Calculated properties

* rhombohedral LaRuRh2Ga4 (space group R-3m, rhombohedral): r²SCAN absorption cross section per particle volume (C_abs/V) for a small sphere immersed in water, 400 to 700 nm 17 μm²/μm³, absorption cross section per particle volume (C_abs/V) for a small sphere immersed in water, 700 to 1350 nm 5.9 μm²/μm³